| formula | space group | system | functional | remark | density of states within about 0.2 eV of the Fermi level [states/eV per atom] |
|---|---|---|---|---|---|
| YCu4Al2 | I4/mmm | - | r²SCAN+SOC | - | 0.365 |
| tetragonal BaBiIn3 | I4mm, no. 107 | (100) surface plane, 9.8 Å thin film | HSE06 | doubtful: the cells may differ in a second way, such as a distortion that only some of them made, so their differences needn't come from the stated change | 0.293 |
| trigonal Co3MoSi5 | P3m1, no. 156 | - | HSE06 | - | 0.157 |
| tetragonal C2CrNb2W | P4mm, no. 99 | - | HLE17 | - | 0.596 |
| hexagonal Al3MnSi2Zr3 | P-62m, no. 189 | (10-10) surface plane, 5.7 Å thin film | PBEsol | - | 0.790 |
| rhombohedral Ag6Pt7 | R-3m, no. 166 | (10-11) surface plane, 4.5 Å thin film | PBEsol | - | 0.928 |
| orthorhombic Al6CoGa2 | Immm, no. 71 | (001) surface plane, 18.7 Å thin film | TM | - | 0.362 |
| PtSi | I4/mcm | (100) surface, 8.2 Å film | HSE06 | - | 0.272 |
| Ru3CuAl2 | P-3m1 | (11-20) surface, 4.2 Å film | HSE06 | - | 0.794 |
| tetragonal AgAuIn | I4mm, no. 107 | (110) surface plane, 10.1 Å thin film | PBEsol | - | 0.289 |
| MoSiV | - | slab cut parallel to the (10-10) plane, ca. 12 Å thick, in the ordered crystal's own setting, outermost V sites occupied by Hf | PBEsol | - | 0.627 |
| hexagonal Cu3Ga2Sc | P63/mmc, no. 194 | (10-10) surface plane, 7.2 Å thin film | r²SCAN | - | 0.481 |
| orthorhombic B3TaTi | Cmcm, no. 63 | (001) surface plane, 6.1 Å thin film | optB88-vdW | - | 0.424 |
| monoclinic Nb6Ta2Ti | C2/m, no. 12 | (001) surface plane, 20.1 Å thin film | r²SCAN | - | 1.363 |
| Ti2PBi | P63/mmc | - | vdW-DF2 | - | 0.460 |
| rhombohedral BaRh2Sb | R-3m, no. 166 | (10-10) surface plane, 3.9 Å thin film | HSE06 | doubtful: the average over energy may be far from the value at the Fermi level itself, and can even change the other way | 0.247 |